Compound, Space group, Case, Functional, Calculated energy band gap [eV]
VPdS₂, P6̄m2, "(112̄0) surface plane, thickness t = 4.6 Å", r2SCAN+SOC, 0.00
Co₂NiAl₄, R3m, -, HSE06, 0.00